Simulation summary

Q: What does HSE06 on r2SCAN geometries give for a Ga atom (neighbours O at 1.82, 1.83 and 1.83 Å; H at 1.64 Å; nearest metal Ga at 3.14 Å; 1.64 Å from the defect) at an O vacancy holding two H (charge +2; as one H on metal and a hydroxyl; the missing O was bonded to 1 In and 2 Ga; nearest metals Ga at 1.9 Å, In at 2.1 Å, Ga at 2.5 Å, In at 3.1 Å and Ga at 3.5 Å) in a-In–Ga–Zn–O with cation ratio In:Ga:Zn = 2:3:1 (remark: such values missed their lab check; a learned potential made the glass; the sign means little, as η is near 1)?
A: The C_Q (e²qQ/h) of ⁷¹Ga is 7.3 MHz and the quadrupolar asymmetry parameter η<sub>Q</sub> is 0.96.

Task: estimate the hybrid DFT (HSE06) result for interstitial-type O defect near the boundary of non-crystalline HfO<sub>2</sub> on non-crystalline InGa<sub>3</sub>Zn<sub>2</sub>O<sub>8</sub> (0.1 Å into the amorphous HfO2 from interface 2, bonded to 1 In + 2 O at charge +2, bonded to 2 Ga + 1 In + 1 Zn at charge -2) (remark: one site in one model; the defect moves or rebonds away from this site).
Answer: integrated spin density in charge state -2 0.00 μ_B, shortest bond length of the O atom, to Ga, charge state -2 1.914 Å and atomic charge of O in the intrinsic atomic orbital basis, charge state -2 -0.89 e

Task: estimate the r2SCAN ΔSCF on r2SCAN+rVV10 geometries result for an N atom (in C6H18N3Ti; bonded to 2 C and Ti) of reacted Ti(NMe2)4 (split into C6H18N3Ti (on N and Si) and C2H6N (on Si)) on bare (0001)-oriented β-Si<sub>3</sub>N<sub>4</sub> surface (coverage 0.67 per nm²) (remark: its lab check passed, but had no case like this; the surface is metastable, as it has a lower form; other products may be lower).
Answer: N 1s core ionization energy (relative to the vacuum level of the surface with no adsorbate, calibrated using one experimental peak) 403.38 eV, XPS chemical shift of N 1s from the substrate component 0.75 eV, initial-state part of BE(N 1s) − BE(substrate N 1s) 1.07 eV and final-state contribution to the N 1s core-level shift relative to the substrate peak -0.32 eV

Task: estimate the PBEsol on HSE06 geometries result for Al on Hf's site next to interstitial Cu in monoclinic HfO2 in P21/c (charge +1, spin 1/2, about C1 symmetry).
Answer: spin population summed over all Al atoms 0.00 electrons, spin population summed over all Cu atoms 0.53 electrons, spin population summed over all Hf atoms 0.00 electrons and spin population summed over all O atoms 0.47 electrons